Calculated properties

triclinic Ag5S3 [P-1, triclinic] was studied in r2SCAN+rVV10, where its theoretical least direct gap equals 0.75 eV. orthorhombic GaInGe2Te [C2221, orthorhombic] was studied in r2SCAN+rVV10, where its density equals 5.48 g/cm³, its energy above competing phases equals 45 meV/atom and its cohesive energy equals 3.39 eV/atom. Within r2SCAN meta-GGA, orthorhombic Fe2BaGeSe6 [I222, orthorhombic] is found to have a density of 4.49 g/cm³, an energy above competing phases of 32 meV/atom and a cohesive energy of 3.83 eV/atom. Within the RPA on formation and cohesion (on r2SCAN's orbitals), SrZn2Sn2 [P21/m] (remark: from white Sn) is found to have a formation energy by the RPA of -0.43 eV per atom. monoclinic SrC2 [P2/c, monoclinic] was studied in r2SCAN meta-GGA, where its theoretical band gap equals 0.39 eV. Within r2SCAN meta-GGA, the ε-TaN(10-11) surface [P-62m, hexagonal] is found to have a work function of 4.01 eV. In the lab, TaN (phase not stated) shows a work function of 4.3 eV (film, approximate, gate metal). the rhombohedral InCdSbTe(0001) surface [R3m, rhombohedral] was studied in r2SCAN+rVV10, where its surface energy equals 0.26 J/m². monoclinic NbCoF6 [C2/c, monoclinic] was studied in r2SCAN+U, where its largest atomic moment equals 2.63 μB, its magnetisation equals 0.22 T and its lead of parallel spins over the best other order equals 12 meV per magnetic atom. Within r2SCAN meta-GGA, tetragonal Pt4Ge [I4/mmm, tetragonal] is found to have a density of 17.60 g/cm³, an energy above competing phases of 12 meV/atom, a cohesive energy of 5.57 eV/atom and a states at Fermi level of 0.47 per eV per atom. tetragonal Nb2N3 [P-4m2, tetragonal] was studied in r2SCAN+rVV10, where its energy of formation equals -1.20 eV per atom. Sr5CoP4 [Cmmm] was studied in r2SCAN meta-GGA, where its net moment equals 0.00 μB per atom. orthorhombic MnTiSi4 [F222, orthorhombic] was studied in r2SCAN meta-GGA, where its density equals 4.64 g/cm³, its energy above competing phases equals 101 meV/atom, its cohesive energy equals 4.72 eV/atom and its states at Fermi level equals 0.21 per eV per atom. RaI2 [Fm-3m] was studied in r2SCAN meta-GGA, where its theoretical band gap equals 4.24 eV. rhombohedral CrHf8B18 [R-3m, rhombohedral] was studied in r2SCAN meta-GGA, where its net moment equals 0.09 μB per atom. monoclinic In8C [P21/c, monoclinic] was studied in r2SCAN meta-GGA, where its net moment equals 0.00 μB per atom. Within r2SCAN+U, monoclinic VAl2O4 [C2/m, monoclinic] is found to have a net moment of 0.00 μB per atom.